Simulation summary

According to HSE06+SOC, holes in tetragonal ZnGa₂GeN₄ (#121) has a thermopower S with 1e+18 carriers/cm³ at 900 K of 776 μV K⁻¹, a thermopower S with 1e+19 carriers/cm³ at 900 K of 577 μV K⁻¹, a thermopower S with 1e+20 carriers/cm³ at 900 K of 381 μV K⁻¹ and a thermopower S with 1e+21 carriers/cm³ at 900 K of 195 μV K⁻¹.

According to r²SCAN, orthorhombic Ca₃NbN₃ (#63) has a wavenumber of the most intense infrared band of 657 cm^-1, an IR intensity of the most intense mode of 1510 km/mol, a sum of infrared (IR) band intensities of 6223 km/mol and a highest infrared-active longitudinal optical mode frequency of 767 cm^-1.

At the r²SCAN level, tetragonal Ag₃SbO₄ (#91) shows a minimum Sb–O interatomic distance of 1.97 Å and a minimum Ag–O interatomic distance of 2.15 Å.

According to r²SCAN, rhombohedral CuAlF₆ (#148) has a mass-specific isochoric heat capacity at 298 K of 0.761 J g⁻¹ K⁻¹.